The etch step (*O)3SiF + SF4(g) → (*O)2SiF2 + *OSF3 (SF4 breaking the Si-O back bond) on a-SiO<sub>2</sub> (4.1 OH/nm²) (site: Si, initial bonds: F 1.58 Å, O 1.60 Å, O 1.61 Å, O 1.63 Å, bond broken: 1.60 Å, cell area: 1.45 nm²) was studied in HSE06-D3(BJ)//r²SCAN+rVV10 (remark: not checked against measurements; one patch of a glass that a learned potential made; one site of one small amorphous model; the reference surface relaxed to a lower form; the surface is metastable, as it has a lower form), where its energy change on adsorption of the intact reactant (negative if bound) equals -0.52 eV and its ΔE<sub>rxn</sub> from isolated reactants to product equals 0.34 eV.
Within rev-vdW-DF2//r²SCAN+rVV10, the reaction SiCl2(g) + H* → SiHCl2* (insertion in a surface bond) at a surface Si atom on biaxially strained H-covered Si(001)-(2×1), ε = +3.0% (in-plane supercell area 2.51 nm²) (remark: not checked against measurements) is found to have an energy of adsorption before reaction, with negative values for bound states of -0.63 eV and an energy of reaction, from isolated reactants to product of -1.76 eV.